According to r2SCAN+rVV10, the K-Eu-Hg-Bi compound KEuHgBi [No. 216] has an energy of formation of -0.68 eV/atom.
At the r2SCAN+rVV10 level, P4O3S6 [P21/m] shows an energy of formation of -0.83 eV/atom.
At the r2SCAN level, the rubidium neptunium oxide RbNpO4 [No. 14] shows an energy of formation of -2.62 eV/atom.
At the r2SCAN level, the Ti-Cu-Ga compound Ti2Cu2Ga3 [No. 63] shows an energy of formation of -0.34 eV/atom.